## hexagonal SrPtGa (P63/mmc)
r2SCAN+SOC results
mean density of states in a window of roughly ±0.4 eV centred on E_F: 0.559 states/eV per atom

## tetragonal Ac2La4O8IBr (I4/mmm)
hybrid DFT (HSE06) results
ΔE_mix vs. P4/mmm AcLa2O4I and P4/mmm AcLa2O4Br: 0.632 meV per atom

## NbPd6Zn (P4/mmm), neutral Nb vacancy, 32-atom cell, from the pure elements
r2SCAN+rVV10 results
E_f: 3.82 eV

## D019 Ti3In (P63/mmc), palladium substitutional on indium, 1-in-6 replacement
DFT (LDA) results
remark: doubtful: it includes the strain energy of another functional's geometry
energy of substitution: 0.27 eV

## tetragonal SrCaCoMoO6 (I-4)
DFT (r2SCAN) results
volume per atom: 11.9 Å^3/atom

## monoclinic Cd2Zn2S3Te (Pm), neutral cadmium vacancy (next to 4 S), 32-site supercell, all Δμ = 0 relative to the elemental phases
hybrid DFT (HSE06) results
remark: doubtful: it includes the strain energy of another functional's geometry
E_f: 4.30 eV

## monoclinic MgCd5SeTe5 (Pm), arsenic substitutional on tellurium (site 1 of 5), 1-in-10 replacement
DFT (r2SCAN) results
energy of substitution: 1.61 eV

## (010)-oriented monoclinic LuYO4 surface (Cm), slab thickness = 9.1 Å
TM results
remark: doubtful: it includes the strain energy of another functional's geometry
surface energy γ: 1.61 J/m^2